Relaxed structures from a DFT study of MoCl5 adsorbed on fluorinated anatase TiO2(101), with 5.2 terminal F and 5.2 bridging F per nm²

They can include metastable forms and reference structures, such as a clean host or a free molecule. Learned potentials proposed many of the starting structures, and made any amorphous part.

A slab (Cl5F24MoO84Ti48, net moment 1 μB), relaxed in r2SCAN+rVV10 with the first 42 atoms held:
162
Lattice="11.3252 0 0 0 10.2475 0 0 0 36" pbc="T T F"
F 3.767 3.546 5.002
F 7.538 3.544 5.002
F 11.314 3.545 5
F 1.879 8.669 5.002
F 5.65 8.667 5.001
F 9.429 8.669 5.001
F 3.764 1.224 6.089
F 7.542 1.224 6.09
F 11.317 1.224 6.089
F 1.877 6.347 6.089
F 5.652 6.347 6.089
F 9.429 6.348 6.089
Ti 3.766 3.128 6.697
Ti 7.542 3.128 6.697
Ti 11.317 3.127 6.695
Ti 1.878 8.25 6.697
Ti 5.652 8.25 6.696
Ti 9.428 8.251 6.696
O 1.878 3.411 6.979
O 5.653 3.412 6.982
O 9.428 3.411 6.98
O 3.765 8.535 6.982
O 7.541 8.535 6.98
O 11.316 8.536 6.98
O 3.765 4.921 7.495
O 7.541 4.921 7.494
O 11.316 4.92 7.494
O 1.878 10.044 7.495
O 5.653 10.044 7.493
O 9.428 10.045 7.494
Ti 3.766 0.142 7.724
Ti 7.541 0.141 7.724
Ti 11.317 0.142 7.724
Ti 1.879 5.265 7.725
Ti 5.654 5.265 7.725
Ti 9.43 5.266 7.725
O 3.767 1.957 8.402
O 7.542 1.957 8.403
O 11.316 1.958 8.403
O 1.879 7.081 8.402
O 5.655 7.081 8.403
O 9.43 7.081 8.403
O 1.878 4.924 9.569
O 5.653 4.924 9.569
O 9.429 4.924 9.569
O 3.766 10.048 9.569
O 7.54 10.048 9.569
O 11.316 10.048 9.569
Ti 3.767 1.676 10.265
Ti 7.541 1.676 10.265
Ti 11.315 1.676 10.265
Ti 1.879 6.805 10.267
Ti 5.654 6.8 10.265
Ti 9.428 6.8 10.265
O 1.879 2.022 10.465
O 5.654 2.021 10.466
O 9.429 2.021 10.466
O 3.767 7.145 10.466
O 7.542 7.145 10.467
O 11.317 7.145 10.467
O 3.766 3.508 11.031
O 7.541 3.508 11.031
O 11.317 3.508 11.031
O 1.879 8.632 11.029
O 5.654 8.632 11.031
O 9.429 8.632 11.03
Ti 1.878 3.858 11.208
Ti 5.654 3.856 11.22
Ti 9.428 3.856 11.22
Ti 3.768 8.98 11.219
Ti 7.541 8.98 11.221
Ti 11.315 8.98 11.219
O 3.768 0.589 11.908
O 7.541 0.589 11.908
O 11.315 0.589 11.908
O 1.88 5.713 11.909
O 5.653 5.713 11.909
O 9.43 5.713 11.908
O 1.878 3.553 13.096
O 5.653 3.556 13.1
O 9.429 3.556 13.099
O 3.766 8.678 13.099
O 7.542 8.68 13.099
O 11.317 8.678 13.098
Ti 3.77 0.285 13.775
Ti 7.541 0.286 13.775
Ti 11.312 0.285 13.775
Ti 1.879 5.418 13.777
Ti 5.656 5.41 13.775
Ti 9.428 5.411 13.774
O 1.878 0.638 13.97
O 5.654 0.638 13.974
O 9.428 0.639 13.974
O 3.767 5.761 13.979
O 7.542 5.761 13.975
O 11.317 5.761 13.976
O 3.765 2.121 14.544
O 7.54 2.121 14.55
O 11.317 2.12 14.546
O 1.879 7.244 14.548
O 5.654 7.246 14.545
O 9.429 7.246 14.544
Ti 1.878 2.467 14.708
Ti 5.654 2.462 14.748
Ti 9.427 2.463 14.746
Ti 3.771 7.586 14.747
Ti 7.542 7.585 14.75
Ti 11.314 7.585 14.747
O 1.879 4.341 15.43
O 5.657 4.349 15.435
O 9.43 4.351 15.434
O 3.773 9.473 15.434
O 7.541 9.471 15.433
O 11.309 9.471 15.432
O 1.88 2.178 16.607
O 5.647 2.194 16.617
O 9.429 2.197 16.615
O 3.772 7.318 16.617
O 7.541 7.314 16.615
O 11.311 7.315 16.615
Ti 5.658 4.031 17.263
Ti 9.429 4.032 17.261
Ti 1.882 4.06 17.264
Ti 3.775 9.152 17.263
Ti 7.539 9.155 17.263
Ti 11.303 9.152 17.261
O 3.771 4.371 17.514
O 7.543 4.372 17.516
O 11.316 4.369 17.517
O 1.879 9.512 17.481
O 5.652 9.492 17.514
O 9.427 9.486 17.516
O 7.542 0.757 18.025
O 11.31 0.758 18.027
O 1.88 5.878 18.025
O 5.655 5.882 18.046
O 9.431 5.883 18.044
O 3.767 0.753 18.059
Ti 1.876 1.069 18.203
Ti 5.657 1.041 18.336
Ti 9.423 1.04 18.329
Ti 3.776 6.16 18.333
Ti 7.544 6.162 18.334
Ti 11.311 6.161 18.332
F 1.89 2.943 18.887
F 5.665 2.939 18.917
F 9.425 2.939 18.916
F 0.016 8.066 18.914
F 3.748 8.065 18.916
F 7.537 8.065 18.916
F 1.827 0.623 19.998
F 5.696 0.603 20.026
F 9.414 0.604 20.02
F 0.002 5.737 20.027
F 3.755 5.741 20.028
F 7.545 5.737 20.028
Cl 0.336 2.525 21.581
Cl 3.535 2.545 21.716
Cl 3.408 9.574 21.967
Mo 1.898 0.996 22.207
Cl 0.219 9.683 22.374
Cl 2.017 1.341 24.393

A slab (Cl5F24MoO84Ti48, net moment 1 μB), relaxed in r2SCAN+rVV10 with the first 42 atoms held:
162
Lattice="11.3252 0 0 0 10.2475 0 0 0 36" pbc="T T F"
F 3.767 3.546 5.002
F 7.538 3.544 5.002
F 11.314 3.545 5
F 1.879 8.669 5.002
F 5.65 8.667 5.001
F 9.429 8.669 5.001
F 3.764 1.224 6.089
F 7.542 1.224 6.09
F 11.317 1.224 6.089
F 1.877 6.347 6.089
F 5.652 6.347 6.089
F 9.429 6.348 6.089
Ti 3.766 3.128 6.697
Ti 7.542 3.128 6.697
Ti 11.317 3.127 6.695
Ti 1.878 8.25 6.697
Ti 5.652 8.25 6.696
Ti 9.428 8.251 6.696
O 1.878 3.411 6.979
O 5.653 3.412 6.982
O 9.428 3.411 6.98
O 3.765 8.535 6.982
O 7.541 8.535 6.98
O 11.316 8.536 6.98
O 3.765 4.921 7.495
O 7.541 4.921 7.494
O 11.316 4.92 7.494
O 1.878 10.044 7.495
O 5.653 10.044 7.493
O 9.428 10.045 7.494
Ti 3.766 0.142 7.724
Ti 7.541 0.141 7.724
Ti 11.317 0.142 7.724
Ti 1.879 5.265 7.725
Ti 5.654 5.265 7.725
Ti 9.43 5.266 7.725
O 3.767 1.957 8.402
O 7.542 1.957 8.403
O 11.316 1.958 8.403
O 1.879 7.081 8.402
O 5.655 7.081 8.403
O 9.43 7.081 8.403
O 1.879 4.924 9.569
O 5.654 4.924 9.569
O 9.429 4.924 9.569
O 3.767 10.048 9.569
O 7.541 10.048 9.569
O 11.317 10.049 9.569
Ti 3.766 1.676 10.265
Ti 7.543 1.676 10.265
Ti 11.317 1.676 10.265
Ti 1.879 6.8 10.265
Ti 5.655 6.803 10.267
Ti 9.43 6.8 10.265
O 1.88 2.021 10.466
O 5.655 2.021 10.466
O 9.43 2.021 10.467
O 3.767 7.144 10.466
O 7.542 7.144 10.467
O 11.317 7.144 10.467
O 3.768 3.507 11.03
O 7.542 3.507 11.03
O 11.317 3.508 11.031
O 1.88 8.632 11.03
O 5.655 8.631 11.03
O 9.43 8.632 11.03
Ti 1.879 3.856 11.22
Ti 5.655 3.857 11.21
Ti 9.43 3.856 11.22
Ti 3.766 8.98 11.219
Ti 7.543 8.98 11.22
Ti 11.317 8.98 11.22
O 3.766 0.589 11.908
O 7.544 0.588 11.908
O 11.318 0.589 11.908
O 1.881 5.713 11.908
O 5.655 5.712 11.91
O 9.429 5.713 11.908
O 1.881 3.556 13.099
O 5.655 3.553 13.097
O 9.43 3.556 13.099
O 3.768 8.678 13.099
O 7.542 8.678 13.099
O 11.318 8.679 13.098
Ti 3.765 0.284 13.775
Ti 7.547 0.284 13.775
Ti 11.318 0.285 13.774
Ti 1.88 5.41 13.774
Ti 5.656 5.416 13.777
Ti 9.431 5.41 13.775
O 1.88 0.638 13.975
O 5.656 0.636 13.972
O 9.431 0.638 13.975
O 3.768 5.76 13.978
O 7.543 5.76 13.978
O 11.318 5.76 13.974
O 3.769 2.12 14.544
O 7.542 2.12 14.543
O 11.318 2.121 14.548
O 1.881 7.245 14.544
O 5.656 7.243 14.548
O 9.431 7.245 14.544
Ti 1.879 2.462 14.747
Ti 5.656 2.465 14.714
Ti 9.432 2.462 14.747
Ti 3.766 7.585 14.747
Ti 7.546 7.585 14.747
Ti 11.318 7.584 14.748
O 5.656 4.34 15.432
O 1.879 4.35 15.434
O 9.433 4.35 15.434
O 3.763 9.471 15.433
O 7.549 9.471 15.434
O 11.319 9.469 15.431
O 1.886 2.195 16.614
O 5.656 2.176 16.609
O 9.425 2.195 16.614
O 3.765 7.316 16.617
O 7.547 7.315 16.617
O 11.319 7.313 16.614
Ti 1.879 4.032 17.262
Ti 9.433 4.031 17.262
Ti 5.656 4.057 17.266
Ti 3.758 9.15 17.262
Ti 7.554 9.15 17.262
Ti 11.319 9.155 17.26
O 3.767 4.369 17.516
O 7.546 4.368 17.517
O 11.319 4.37 17.517
O 1.882 9.486 17.515
O 5.656 9.511 17.484
O 9.431 9.486 17.515
O 3.765 0.754 18.046
O 7.547 0.754 18.046
O 11.319 0.759 18.01
O 1.882 5.882 18.044
O 5.656 5.877 18.029
O 9.43 5.882 18.044
Ti 5.656 1.064 18.215
Ti 1.876 1.039 18.331
Ti 9.437 1.039 18.331
Ti 3.762 6.16 18.335
Ti 7.551 6.16 18.335
Ti 11.319 6.162 18.332
F 1.875 2.937 18.915
F 5.655 2.942 18.889
F 9.438 2.937 18.916
F 3.789 8.064 18.915
F 7.524 8.064 18.915
F 11.319 8.065 18.913
F 1.831 0.599 20.018
F 5.655 0.622 19.999
F 9.481 0.599 20.019
F 3.773 5.738 20.029
F 7.539 5.738 20.03
F 11.319 5.739 20.027
Cl 4.072 2.483 21.654
Cl 7.239 2.482 21.656
Cl 4.062 9.575 22.066
Cl 7.249 9.576 22.07
Mo 5.654 0.949 22.278
Cl 5.652 1.224 24.453

A slab (Cl5F24MoO84Ti48, net moment 1 μB), relaxed in r2SCAN+rVV10 with the first 42 atoms held:
162
Lattice="11.3252 0 0 0 10.2475 0 0 0 36" pbc="T T F"
F 3.767 3.546 5.002
F 7.538 3.544 5.002
F 11.314 3.545 5
F 1.879 8.669 5.002
F 5.65 8.667 5.001
F 9.429 8.669 5.001
F 3.764 1.224 6.089
F 7.542 1.224 6.09
F 11.317 1.224 6.089
F 1.877 6.347 6.089
F 5.652 6.347 6.089
F 9.429 6.348 6.089
Ti 3.766 3.128 6.697
Ti 7.542 3.128 6.697
Ti 11.317 3.127 6.695
Ti 1.878 8.25 6.697
Ti 5.652 8.25 6.696
Ti 9.428 8.251 6.696
O 1.878 3.411 6.979
O 5.653 3.412 6.982
O 9.428 3.411 6.98
O 3.765 8.535 6.982
O 7.541 8.535 6.98
O 11.316 8.536 6.98
O 3.765 4.921 7.495
O 7.541 4.921 7.494
O 11.316 4.92 7.494
O 1.878 10.044 7.495
O 5.653 10.044 7.493
O 9.428 10.045 7.494
Ti 3.766 0.142 7.724
Ti 7.541 0.141 7.724
Ti 11.317 0.142 7.724
Ti 1.879 5.265 7.725
Ti 5.654 5.265 7.725
Ti 9.43 5.266 7.725
O 3.767 1.957 8.402
O 7.542 1.957 8.403
O 11.316 1.958 8.403
O 1.879 7.081 8.402
O 5.655 7.081 8.403
O 9.43 7.081 8.403
O 1.878 4.925 9.568
O 5.653 4.925 9.568
O 9.429 4.925 9.568
O 3.767 10.049 9.568
O 7.54 10.048 9.568
O 11.316 10.049 9.567
Ti 3.766 1.676 10.265
Ti 7.541 1.676 10.264
Ti 11.317 1.677 10.264
Ti 1.879 6.8 10.265
Ti 5.654 6.8 10.265
Ti 9.429 6.8 10.265
O 1.879 2.02 10.467
O 5.654 2.02 10.468
O 9.429 2.02 10.468
O 3.766 7.144 10.467
O 7.541 7.143 10.468
O 11.317 7.144 10.467
O 3.766 3.508 11.026
O 7.541 3.508 11.026
O 11.316 3.508 11.027
O 1.879 8.632 11.026
O 5.654 8.632 11.027
O 9.429 8.632 11.026
Ti 1.879 3.855 11.221
Ti 5.654 3.855 11.22
Ti 9.429 3.855 11.221
Ti 3.767 8.979 11.221
Ti 7.542 8.979 11.22
Ti 11.317 8.979 11.22
O 3.766 0.589 11.907
O 7.541 0.588 11.908
O 11.317 0.589 11.907
O 1.879 5.713 11.907
O 5.654 5.712 11.907
O 9.429 5.713 11.907
O 1.88 3.555 13.096
O 5.653 3.555 13.096
O 9.429 3.556 13.095
O 3.767 8.679 13.096
O 7.542 8.678 13.096
O 11.316 8.678 13.095
Ti 3.766 0.286 13.775
Ti 7.541 0.286 13.774
Ti 11.316 0.287 13.774
Ti 1.879 5.41 13.775
Ti 5.654 5.41 13.774
Ti 9.429 5.411 13.773
O 1.879 0.635 13.976
O 5.653 0.635 13.977
O 9.428 0.634 13.976
O 3.766 5.759 13.977
O 7.541 5.759 13.976
O 11.316 5.759 13.976
O 3.766 2.121 14.541
O 7.541 2.121 14.539
O 11.317 2.122 14.537
O 1.879 7.245 14.54
O 5.654 7.245 14.54
O 9.429 7.246 14.54
Ti 1.878 2.459 14.748
Ti 5.653 2.46 14.746
Ti 9.428 2.458 14.746
Ti 3.767 7.584 14.748
Ti 7.542 7.584 14.747
Ti 11.317 7.585 14.745
O 1.877 4.346 15.431
O 5.654 4.347 15.431
O 9.428 4.348 15.43
O 3.765 9.472 15.432
O 7.538 9.47 15.431
O 11.318 9.472 15.429
O 1.877 2.19 16.612
O 5.654 2.191 16.612
O 9.431 2.189 16.606
O 3.768 7.316 16.611
O 7.542 7.313 16.613
O 11.317 7.316 16.61
Ti 1.879 4.032 17.261
Ti 5.652 4.034 17.26
Ti 9.429 4.031 17.258
Ti 3.762 9.157 17.262
Ti 7.54 9.16 17.262
Ti 11.315 9.161 17.26
O 3.767 4.366 17.512
O 7.541 4.368 17.513
O 11.316 4.364 17.516
O 1.877 9.492 17.515
O 5.652 9.491 17.514
O 9.427 9.492 17.505
O 3.764 0.756 18.037
O 7.541 0.755 18.034
O 11.315 0.757 18.034
O 1.88 5.88 18.023
O 5.654 5.879 18.035
O 9.43 5.877 18.035
Ti 1.875 1.038 18.332
Ti 5.649 1.035 18.322
Ti 9.427 1.033 18.331
Ti 3.764 6.159 18.326
Ti 7.54 6.161 18.317
Ti 11.317 6.162 18.314
F 1.881 2.939 18.912
F 5.648 2.94 18.909
F 9.414 2.931 18.901
F 3.764 8.062 18.91
F 7.543 8.064 18.909
F 11.308 8.069 18.905
F 1.873 0.613 20.026
F 5.658 0.62 20.022
F 9.43 0.577 20.017
F 3.762 5.734 20.02
F 7.547 5.742 20.022
F 0.014 5.762 20.016
Cl 7.529 2.797 21.544
Cl 10.714 3.097 21.805
Cl 9.579 6.014 22.62
Mo 8.873 3.933 22.918
Cl 7.021 4.683 24.061
Cl 9.538 2.85 24.753

A slab (Cl5F24MoO84Ti48, net moment 1 μB), relaxed in r2SCAN+rVV10 with the first 42 atoms held:
162
Lattice="11.3252 0 0 0 10.2475 0 0 0 36" pbc="T T F"
F 3.767 3.546 5.002
F 7.538 3.544 5.002
F 11.314 3.545 5
F 1.879 8.669 5.002
F 5.65 8.667 5.001
F 9.429 8.669 5.001
F 3.764 1.224 6.089
F 7.542 1.224 6.09
F 11.317 1.224 6.089
F 1.877 6.347 6.089
F 5.652 6.347 6.089
F 9.429 6.348 6.089
Ti 3.766 3.128 6.697
Ti 7.542 3.128 6.697
Ti 11.317 3.127 6.695
Ti 1.878 8.25 6.697
Ti 5.652 8.25 6.696
Ti 9.428 8.251 6.696
O 1.878 3.411 6.979
O 5.653 3.412 6.982
O 9.428 3.411 6.98
O 3.765 8.535 6.982
O 7.541 8.535 6.98
O 11.316 8.536 6.98
O 3.765 4.921 7.495
O 7.541 4.921 7.494
O 11.316 4.92 7.494
O 1.878 10.044 7.495
O 5.653 10.044 7.493
O 9.428 10.045 7.494
Ti 3.766 0.142 7.724
Ti 7.541 0.141 7.724
Ti 11.317 0.142 7.724
Ti 1.879 5.265 7.725
Ti 5.654 5.265 7.725
Ti 9.43 5.266 7.725
O 3.767 1.957 8.402
O 7.542 1.957 8.403
O 11.316 1.958 8.403
O 1.879 7.081 8.402
O 5.655 7.081 8.403
O 9.43 7.081 8.403
O 1.878 4.925 9.568
O 5.653 4.925 9.568
O 9.429 4.925 9.568
O 3.766 10.049 9.568
O 7.541 10.048 9.568
O 11.316 10.049 9.568
Ti 3.766 1.676 10.265
Ti 7.541 1.677 10.264
Ti 11.316 1.677 10.265
Ti 1.879 6.8 10.265
Ti 5.654 6.8 10.265
Ti 9.429 6.8 10.265
O 1.879 2.02 10.467
O 5.654 2.02 10.467
O 9.429 2.02 10.468
O 3.766 7.144 10.467
O 7.542 7.144 10.467
O 11.317 7.144 10.467
O 3.766 3.509 11.027
O 7.541 3.509 11.027
O 11.316 3.508 11.027
O 1.878 8.632 11.027
O 5.654 8.632 11.027
O 9.429 8.632 11.028
Ti 1.879 3.855 11.221
Ti 5.654 3.855 11.22
Ti 9.429 3.855 11.221
Ti 3.766 8.979 11.22
Ti 7.541 8.979 11.22
Ti 11.316 8.98 11.22
O 3.766 0.589 11.907
O 7.541 0.589 11.907
O 11.317 0.589 11.908
O 1.878 5.713 11.908
O 5.654 5.713 11.907
O 9.43 5.713 11.908
O 1.878 3.556 13.096
O 5.654 3.556 13.096
O 9.429 3.556 13.097
O 3.766 8.679 13.096
O 7.542 8.678 13.096
O 11.316 8.679 13.098
Ti 3.766 0.286 13.774
Ti 7.542 0.287 13.774
Ti 11.317 0.288 13.775
Ti 1.879 5.41 13.775
Ti 5.654 5.411 13.774
Ti 9.429 5.41 13.775
O 1.879 0.636 13.976
O 5.654 0.636 13.976
O 9.429 0.635 13.976
O 3.766 5.76 13.975
O 7.542 5.76 13.975
O 11.316 5.76 13.979
O 3.766 2.122 14.541
O 7.542 2.121 14.54
O 11.317 2.122 14.54
O 1.878 7.246 14.541
O 5.654 7.245 14.541
O 9.43 7.245 14.543
Ti 1.879 2.461 14.747
Ti 5.654 2.461 14.745
Ti 9.429 2.46 14.746
Ti 3.766 7.584 14.747
Ti 7.541 7.584 14.745
Ti 11.316 7.586 14.745
O 1.881 4.347 15.431
O 5.654 4.348 15.43
O 9.426 4.346 15.431
O 3.766 9.47 15.43
O 7.541 9.47 15.429
O 11.317 9.474 15.434
O 1.876 2.191 16.611
O 5.654 2.192 16.608
O 9.432 2.189 16.612
O 3.765 7.314 16.611
O 7.54 7.315 16.611
O 11.318 7.318 16.614
Ti 1.88 4.031 17.262
Ti 5.653 4.031 17.26
Ti 9.428 4.03 17.261
Ti 3.767 9.158 17.26
Ti 7.541 9.159 17.259
Ti 11.317 9.16 17.264
O 3.766 4.364 17.514
O 7.541 4.362 17.515
O 11.316 4.367 17.508
O 1.878 9.49 17.517
O 5.654 9.485 17.514
O 9.43 9.493 17.512
O 3.77 0.758 18.016
O 7.538 0.758 18.018
O 1.88 5.878 18.034
O 5.654 5.879 18.026
O 9.427 5.879 18.025
O 11.317 0.752 18.058
Ti 1.883 1.036 18.326
Ti 5.653 1.035 18.322
Ti 9.426 1.035 18.325
Ti 3.767 6.159 18.322
Ti 7.54 6.159 18.315
Ti 11.316 6.159 18.31
F 1.874 2.94 18.91
F 5.653 2.936 18.909
F 9.434 2.937 18.912
F 3.766 8.063 18.911
F 7.547 8.066 18.91
F 11.309 8.065 18.914
F 1.939 0.618 20.019
F 5.655 0.606 20.016
F 9.376 0.605 20.019
F 3.777 5.741 20.02
F 7.54 5.749 20.017
F 11.304 5.744 20.011
Cl 1.913 7.932 21.73
Cl 9.348 7.878 21.722
Cl 11.321 0.108 22.463
Mo 11.275 8.085 22.794
Cl 0.064 5.837 23.253
Cl 11.278 8.471 24.998

A slab (Cl5F24MoO84Ti48, net moment 1 μB), relaxed in r2SCAN+rVV10 with the first 42 atoms held:
162
Lattice="11.3252 0 0 0 10.2475 0 0 0 36" pbc="T T F"
F 3.767 3.546 5.002
F 7.538 3.544 5.002
F 11.314 3.545 5
F 1.879 8.669 5.002
F 5.65 8.667 5.001
F 9.429 8.669 5.001
F 3.764 1.224 6.089
F 7.542 1.224 6.09
F 11.317 1.224 6.089
F 1.877 6.347 6.089
F 5.652 6.347 6.089
F 9.429 6.348 6.089
Ti 3.766 3.128 6.697
Ti 7.542 3.128 6.697
Ti 11.317 3.127 6.695
Ti 1.878 8.25 6.697
Ti 5.652 8.25 6.696
Ti 9.428 8.251 6.696
O 1.878 3.411 6.979
O 5.653 3.412 6.982
O 9.428 3.411 6.98
O 3.765 8.535 6.982
O 7.541 8.535 6.98
O 11.316 8.536 6.98
O 3.765 4.921 7.495
O 7.541 4.921 7.494
O 11.316 4.92 7.494
O 1.878 10.044 7.495
O 5.653 10.044 7.493
O 9.428 10.045 7.494
Ti 3.766 0.142 7.724
Ti 7.541 0.141 7.724
Ti 11.317 0.142 7.724
Ti 1.879 5.265 7.725
Ti 5.654 5.265 7.725
Ti 9.43 5.266 7.725
O 3.767 1.957 8.402
O 7.542 1.957 8.403
O 11.316 1.958 8.403
O 1.879 7.081 8.402
O 5.655 7.081 8.403
O 9.43 7.081 8.403
O 1.878 4.925 9.568
O 5.654 4.925 9.568
O 9.429 4.924 9.569
O 3.766 10.049 9.568
O 7.541 10.048 9.569
O 11.316 10.048 9.569
Ti 3.767 1.676 10.265
Ti 7.541 1.676 10.264
Ti 11.316 1.677 10.265
Ti 1.879 6.801 10.265
Ti 5.654 6.801 10.265
Ti 9.428 6.8 10.266
O 1.878 2.02 10.467
O 5.654 2.02 10.467
O 9.429 2.02 10.468
O 3.766 7.145 10.466
O 7.542 7.145 10.467
O 11.316 7.145 10.467
O 3.766 3.509 11.026
O 7.542 3.508 11.028
O 11.316 3.508 11.027
O 1.878 8.632 11.028
O 5.654 8.632 11.029
O 9.429 8.632 11.03
Ti 1.879 3.855 11.218
Ti 5.654 3.856 11.22
Ti 9.428 3.855 11.221
Ti 3.767 8.98 11.22
Ti 7.541 8.98 11.222
Ti 11.316 8.981 11.217
O 3.766 0.59 11.907
O 7.543 0.59 11.908
O 11.315 0.588 11.91
O 1.878 5.713 11.906
O 5.654 5.713 11.907
O 9.428 5.712 11.908
O 1.878 3.555 13.094
O 5.654 3.556 13.096
O 9.43 3.554 13.098
O 3.766 8.68 13.096
O 7.542 8.68 13.098
O 11.317 8.677 13.099
Ti 3.767 0.288 13.774
Ti 7.541 0.286 13.775
Ti 11.316 0.287 13.778
Ti 1.88 5.412 13.772
Ti 5.654 5.412 13.774
Ti 9.427 5.408 13.775
O 1.878 0.636 13.975
O 5.654 0.636 13.976
O 9.429 0.635 13.981
O 3.766 5.763 13.972
O 7.541 5.76 13.976
O 11.316 5.76 13.974
O 3.767 2.122 14.54
O 7.542 2.122 14.541
O 11.316 2.121 14.543
O 1.877 7.244 14.545
O 5.655 7.246 14.544
O 9.429 7.245 14.538
Ti 1.879 2.461 14.742
Ti 5.655 2.462 14.747
Ti 9.428 2.461 14.75
Ti 3.767 7.587 14.746
Ti 7.542 7.585 14.75
Ti 11.315 7.585 14.734
O 1.882 4.347 15.424
O 5.652 4.349 15.429
O 9.426 4.348 15.435
O 3.764 9.474 15.429
O 7.543 9.472 15.434
O 11.317 9.466 15.438
O 1.877 2.194 16.609
O 5.659 2.195 16.61
O 9.428 2.192 16.618
O 3.767 7.321 16.609
O 7.553 7.315 16.612
O 11.304 7.303 16.614
Ti 1.887 4.039 17.255
Ti 5.654 4.037 17.26
Ti 9.419 4.025 17.264
Ti 3.768 9.162 17.26
Ti 7.541 9.154 17.263
Ti 11.317 9.167 17.27
O 3.766 4.367 17.509
O 7.543 4.373 17.508
O 11.313 4.387 17.492
O 1.88 9.493 17.518
O 5.654 9.497 17.507
O 9.428 9.483 17.53
O 3.769 0.764 18.019
O 7.544 0.756 18.039
O 11.315 0.75 18.041
O 1.879 5.889 18.006
O 5.65 5.881 18.026
O 9.43 5.88 18.069
Ti 1.885 1.045 18.317
Ti 5.654 1.04 18.324
Ti 9.425 1.03 18.344
Ti 3.767 6.167 18.321
Ti 7.538 6.164 18.34
Ti 11.315 6.171 18.267
F 5.658 2.943 18.908
F 9.438 2.937 18.916
F 1.861 2.957 18.9
F 0.009 8.051 18.898
F 3.773 8.067 18.908
F 7.498 8.059 18.912
F 5.644 0.615 20.018
F 9.425 0.609 20.037
F 1.919 0.665 20.019
F 3.738 5.739 20.014
F 7.49 5.7 20.019
Cl 0.099 5.534 20.454
F 9.422 7.643 20.915
Cl 0.526 8.862 21.857
Mo 10.323 7.258 22.475
Cl 8.787 5.592 22.848
Cl 0.578 6.13 23.608
Cl 9.436 8.564 24.034
